hybrid DFT (HSE06) predicts that holes in Tm2O2S (P-3m1) has a thermoelectric power at 900 K and a carrier density of 1e+18 cm⁻³ of 726 μV/K, a thermoelectric power at 900 K and a carrier density of 1e+19 cm⁻³ of 527 μV/K, a thermoelectric power at 900 K and a carrier density of 1e+20 cm⁻³ of 329 μV/K and a thermoelectric power at 900 K and a carrier density of 1e+21 cm⁻³ of 137 μV/K.